First-principles data

Task: estimate the PBEsol+D3(BJ) result for MgZnSe2 [P-4m2].
Answer: calculated band gap 1.87 eV

Task: estimate the HSE06 hybrid DFT result for Zr2SSe2Te [P3m1, no. 156].
Answer: density of states within about 0.2 eV of the Fermi energy 0.124 states/eV per atom

Q: What does r2SCAN meta-GGA give for VAg [Pmma, no. 51]?
A: The E_form is 0.44 eV/atom.

Q: What does r2SCAN meta-GGA give for Li2PbF6 (lithium hexafluoroplumbate) [P-31m, no. 162]?
A: The E_form is -2.64 eV/atom.